Calculated properties

| Formula | Space group | Case | Functional | Remark | Result |
|---|---|---|---|---|---|
| clean W(110) surface | - | reaction Zr(NMe2)4 → C8H23N4Zr* + H* (by C-H scission; Zr(NMe2)4 = tetrakis(dimethylamido)zirconium) at a full inhibitor layer of butanethiol (bound by BuSH → C4H9* + S* + ½ H2; 2.7 per nm²), less one molecule per cell,, surface cell area 1.48 nm² | rev-vdW-DF2//r2SCAN+rVV10 | not checked against measurements; other bonds change too | adsorbed-product state energy with respect to the isolated reactants -1.51 eV |
| InGaZnO4 | P2/m | Mn on Ga's site, with its cations ordered, net spin 2 μB at charge +2 and 3 μB at charge +1 | hybrid DFT (HSE06) | from an extrapolated curve; such barriers missed their lab check, and real ones can be far lower | non-radiative electron-capture barrier by Marcus theory, starting from charge state +2 0.55 eV; Marcus barrier for hole capture in charge state +1 0.18 eV |
| amorphous HfO2 surface at a coverage of 6.7 OH per nm² | - | O atom (in Cl4MoO; bonded to Mo) of reacted MoOCl4 (split into Cl3MoO (on O) and Cl (on Hf)), 0.84 nm⁻² coverage | r2SCAN ΔSCF on r2SCAN+rVV10 geometries | its lab check passed, but had no case like this; one small patch, and a learned potential made the glass; other products may be lower | initial-state contribution to the O 1s core-level shift relative to the substrate peak 2.13 eV |
| Si-N bond breaking in silicon nitride (modeled by the cluster Si(NH2)3-N(SiH3)2) by an aqueous F⁻/NH4⁺ etchant | - | explicit solvation by 3 extra waters, 1 molar etchant in preassociated form, associative channel, distinct from the lowest channel identified | LC-ωPBE-D3(BJ)/SMD//B3LYP-D4 | this method missed its lab check; ωB97M-V's Si-N barriers are far below those from measured etch rates | ΔG‡ at 25 °C (maximum rise in G from the reactants or any prior minimum) 87.9 kJ mol⁻¹ |
| the gas-phase reaction Hf(NHMe)(NMe2)3 → Hf(NMe2)3 + NHMe | - | - | CCSD(T)//PBE0-D3(BJ) | not checked against measurements | reaction enthalpy for bond cleavage at 298 K 414.0 kJ mol⁻¹ |
| clean Si-Co-Si trilayer-terminated CoSi2(111) | - | N atom (in C6H18N3Si; bonded to 2 C and Si) of reacted SiH(NMe2)3 (split into C6H18N3Si (on Co and Si) and H (on Co)), 0.91 nm⁻² coverage | RPBE ΔSCF on r2SCAN+rVV10 geometries | not checked against measurements; other products may be lower; the hole is probably overscreened in this small cell | chemical shift ΔEb of the N 1s core level, vacuum-referenced by adding the adsorbate-free surface's work function, relative to N bound to 2 C and Si in an isolated HSi(NMe2)3 molecule 0.36 eV |
| Si2N2O | Cmc21 | P on Si's site next to interstitial H, charge 0, C1 symmetry, local vibrational mode: the 2nd highest of 4, a bend or wag of H across its bond to P | PBEsol at r2SCAN's lattice | - | harmonic vibrational frequency 1333 cm⁻¹ |
| an O vacancy with added S near the interface of amorphous Al2O3 on amorphous In3GaZn2O8 | - | 0.4 Å into the amorphous In3GaZn2O8 from interface 1 | HISS | one site in one model; one charge is only metastable; the glass itself may hold the carrier; the passivant doesn't stay bonded at the defect; includes a wider rearrangement of the stack; an unsure charge correction; the same calculation in HSE06 missed its lab check | (+4/+3) charge transition level above the a-In3GaZn2O8 VBM 3.79 eV |
| amorphous phase of In-Ga-Zn-O with 10:1:1 cation stoichiometry | - | O atom (bonded to 4 In; 2.65 Å from the defect) at interstitial H (charge -1; as H on metal; nearest metals In at 1.9 Å, In at 2.2 Å, In at 2.6 Å, In at 3.2 Å and In at 3.3 Å) | LAK on r2SCAN geometries | such values missed their lab check; a learned potential made the glass; usually not the lowest form at this charge | ¹⁷O quadrupolar coupling constant C_Q 1.04 MHz |
| Ni2Si | #62 | O bound to the Si vacancy, O with 1 Si and 4 Ni neighbors, including Si vacancy formation, chemical potentials from gaseous O2 for O and the pure element for Si | DFT (r2SCAN) | not checked against measurements | E_sol (no ZPE) 1.39 eV; heat of solution with zero-point correction 1.43 eV |
| bare Si(001)-(2×1) surface, biaxial strain +3.0% | - | reaction SiHCl3(g) → SiHCl2* + Cl* (dissociative adsorption; the two halves go to the two atoms of one dimer) at whichever two nearby dimer atoms give the lowest path (bare Si and bare Si), 2.51 nm² supercell | transition-state theory on r2SCAN+rVV10 | this method missed its lab check on barriers; a barrierless path may exist | common logarithm of the barrier-crossing frequency per free site, in s⁻¹, from the gas at 1 Torr and 400 °C 2.4; common logarithm of the barrier-crossing frequency per free site, in s⁻¹, from the gas at 1 Torr and 600 °C 2.1; common logarithm of the barrier-crossing frequency per free site, in s⁻¹, from the gas at 1 Torr and 800 °C 2.0; common logarithm of the barrier-crossing frequency per free site, in s⁻¹, from the gas at 1 Torr and 1000 °C 2.0; log10[k(400 °C)/s⁻¹], starting from the adsorbed state 11.0; log10[k(600 °C)/s⁻¹], starting from the adsorbed state 11.2 |
| gaseous MoO2ClBr⁺ | - | doublet, cation of: bromochlorodioxomolybdenum | ωB97X-D3(BJ) | - | maximum bond angle θ(Br-Mo-O) 108 deg; angle Cl-Mo-O 113 deg; O–Mo–O angle 107 deg |